formula  case  theory  remark  pre-reaction adsorption energy, negative when bound [eV]  reaction energy from separated reactants to separated products [eV]  reaction energy from separated reactants to adsorbed products, before desorption [eV]  desorption energy of the volatile product [eV]
α-cristobalite SiO2(101) with 4.9 single silanols per nm²  reaction O-Ni(iPr-amd)* + H2S → O-Ni(SH)* + HiPr-amd (co-reactant's ligand exchange; following O-H* + Ni(iPr-amd)2 → O-Ni(iPr-amd)* + HiPr-amd; the grafted Ni is bonded to one O and one OH of the surface; iPr-amd = N,N'-diisopropylacetamidinato), 1.63 nm² cell  RPBE//r2SCAN+rVV10  not checked against measurements; the reference surface isn't in its lowest form; the reference surface relaxed to a lower form  -0.37  -0.66  -0.48  -0.18